Simulation summary

Crystal  Space group  Theory  Result
ScCrRu4Ga2  P4/mmm, no. 123  r²SCAN  unscreened free-electron (Drude) plasma energy 3.46 eV; lowest bare plasma energy over all polarisations 2.81 eV; lowest plasmon frequency 16.78 eV; αs (opaque sample) 41 %; daylight transmission at 10 nm thickness 15 %; width of the hyperbolic frequency range 0.00 eV
Eu2Zn2As3  C2/m  r²SCAN  europium 5d occupation number per atom 1.7; europium 4f occupation number per atom 6.9; Eu 4f-band center vs. EF (occupied states) -0.41 eV; zinc 3d occupation number per atom 10; Zn 3d-band center vs. EF (occupied states) -8.04 eV; arsenic 4s occupation number per atom 1.6